Simulation summary

## B2 CoFe (space group No. 221)
WC+SOC results
density of states within about 0.2 eV of the Fermi level: 0.719 states/eV per atom
mean Fermi velocity: 3.691 10⁵ m/s
largest spin moment on one atom: 2.785 μB
measured: ordered moment 2.9 μB (for Fe)

## TlGaBi2 (space group No. 123)
GGA-PBE results
density of states within about 0.2 eV of the Fermi level: 0.450 states/eV per atom

## MnPt2Al (space group No. 225)
GGA-PBEsol results
density of states within about 0.2 eV of the Fermi level: 0.499 states/eV per atom
mean Fermi velocity: 6.302 10⁵ m/s
spin polarisation near the Fermi level: -18.11 %
largest spin moment on one atom: 3.594 μB

## Fe2CoPd5 (space group No. 123), -0.75% equibiaxial strain in (100)
WC results
density of states within about 0.2 eV of the Fermi level: 0.682 states/eV per atom
spin polarisation near the Fermi level: -55.04 %
largest spin moment on one atom: 3.131 μB

## Co7Pd3 (space group No. 156)
r²SCAN results
density of states within about 0.2 eV of the Fermi level: 0.670 states/eV per atom
spin polarisation near the Fermi level: -61.52 %
largest spin moment on one atom: 2.091 μB

## VWGe2Si2 (space group P4/mmm), -1% biaxial strain in the (001) plane
r²SCAN results
density of states within about 0.2 eV of the Fermi level: 0.318 states/eV per atom
energy relative to the unstrained cell: 3.756 meV/atom
mean in-plane stress, positive in tension: -4.246 GPa

## Ni4TiSi3 (space group No. 146)
r²SCAN results
density of states within about 0.2 eV of the Fermi level: 0.627 states/eV per atom

## PtHg2 (space group No. 123), -3% strain applied along the [110] axis
GGA-PBEsol results
density of states within about 0.2 eV of the Fermi level: 0.330 states/eV per atom
energy relative to the unstrained cell: 1.801 meV/atom
uniaxial stress, positive in tension: -0.981 GPa